First-principles data

## Cs2CuAuCl6 in I4/mmm, No. 139
SOGGA11 results
C11: 10.84 GPa
C12: 8.88 GPa
C13: 3.08 GPa
C33: 19.52 GPa
C44: 0.13 GPa

## TiGa2Al3 in P-4m2, No. 115
GGA-PBEsol results
remark: doubtful: the cell is unstable against strain in DFT
C11: 154.4 GPa
C12: 34.23 GPa
C13: 66.72 GPa
C33: 195.8 GPa
C44: -25.38 GPa

## ScAgS2 in R-3m, No. 166
PET-OMAD-S (machine-learned potential) results
C11: 74.68 GPa
C12: 30.31 GPa
C13: 52.05 GPa
C33: 220.5 GPa
C44: -0.50 GPa

## Ti3Ru in Pm-3n, No. 223
DFT-LDA results
remark: doubtful: the cell is unstable against strain in DFT
C11: 163.2 GPa
C12: 183.7 GPa
C44: -159.9 GPa

## Zr2Sb2S in I4/mmm, No. 139
PET-MAD-S 1.6 (machine-learned potential) results
remark: doubtful: it relaxed to a cell whose proportions differ from the given one's by over 8%
C11: 33.16 GPa
C12: 99.30 GPa
C13: 34.53 GPa
C33: 45.96 GPa
C44: 6.47 GPa

## AgSnGaF6 in P312
PET-MAD-S 1.6 (machine-learned potential) results
C11: 91.25 GPa
C12: 94.06 GPa
C13: 51.69 GPa
C33: 58.31 GPa
C44: 20.18 GPa

## CaCdZn2Te4 in P-4m2, No. 115
PET-OMat-S (machine-learned potential) results
remark: doubtful: the cell is unstable against strain in DFT
C11: 55.55 GPa
C12: 16.53 GPa
C13: 29.29 GPa
C33: 53.01 GPa
C44: -0.56 GPa

## InSnBi in F-43m, No. 216
PET-OMAD-S (machine-learned potential) results
C11: 41.76 GPa
C12: 44.06 GPa
C44: -2.60 GPa